According to r2SCAN with spin–orbit coupling, orthorhombic AgTaS₃ (Cmcm, orthorhombic) (remark: The undoped crystal's own electrons and holes change the coefficient by 10 μV/K or more up to 10¹⁹ per cm³ at 300 K, up to 10²⁰ at 600 K and up to 10²⁰ at 900 K, and the second set's often at heavier doping and lower temperature too. Those values hang on the gap, and on giving electrons and holes the same relaxation time. r2SCAN usually makes a gap too narrow. HSE06 gives these bands a gap of 0.41 eV) has an undoped conductivity σ divided by scattering time τ at 300 K of 0.75 ×10¹⁸ per Ω m s, an undoped conductivity σ divided by scattering time τ at 600 K of 2.3 ×10¹⁸ per Ω m s and an undoped conductivity σ divided by scattering time τ at 900 K of 4.4 ×10¹⁸ per Ω m s.

At the HSE06 with spin–orbit coupling level, holes in Ruddlesden–Popper Cs₂SnI₂Cl₂ shows a thermopower at 600 K for a doping level of 1e+18 cm⁻³ of 490 μV K⁻¹, a thermopower at 600 K for a doping level of 1e+19 cm⁻³ of 292 μV K⁻¹ and a thermopower at 600 K for a doping level of 1e+20 cm⁻³ of 102 μV K⁻¹.

At the r2SCAN level, Ba7Cl2F12 (P-6) shows a Froehlich coupling parameter of the electron polaron of 4.54, a conduction-band polaron binding energy of 179 meV, an effective mass of the electron polaron of 2.1 m₀, a hole Fröhlich parameter αh of 16.3 and an average LO phonon energy of 37 meV.

At the r2SCAN+U and HSE06 level, SrCa3V4O12 (Pm) (remark: signs depend on the cell's orientation) shows a piezoelectric stress constant (e11) of 0.52 C/m², a piezoelectric stress constant (e12) of 0.38 C/m², a piezoelectric stress constant (e13) of 0.12 C/m², a piezoelectric stress constant (e15) of 1.36 C/m², a piezoelectric stress constant (e24) of 0.05 C/m² and a piezoelectric stress constant (e26) of 0.03 C/m².